Computed values

TiNbPd2 [P4/mmm] / MACE-MPA-0 (machine-learned potential) / C44 81.27 GPa / Poisson's ratio (Voigt–Reuss–Hill average) 0.362
CsRbSe2 [Pmc21] / r2SCAN / ρ_calc 4.283 g cm⁻³ / mean nearest-neighbour (NN) spacing 2.970 Å / lattice parameter a 4.631 Å / unit cell dimension b 5.872 Å / lattice constant c 10.73 Å / average distance from the Se site to the atoms in its nearest-neighbour shell 2.422 Å